| crystal | symmetry | case | theory | formation energy with Fermi level in mid gap [eV] |
|---|---|---|---|---|
| NaErO2 | C2/c | C on O's site, site 8f at 0.21 0.44 0.21, in the growth that favours it most | r2SCAN with HSE06 band edges | 4.10 |